DFT results

We ran ωB97M-V//ωB97X-D3(BJ) on NbF5 + SiF2 → Nb(SiF3)F4 (insertion, gas phase) (remark: this method missed its lab check on transition metals' reaction enthalpies) and found that its Gibbs free energy of reaction at 200 °C and 1 bar is -23.5 kJ mol⁻¹, its Gibbs free energy of reaction at 300 °C and 1 bar is -7.0 kJ mol⁻¹ and its Gibbs free energy of reaction at 400 °C and 1 bar is 9.4 kJ mol⁻¹.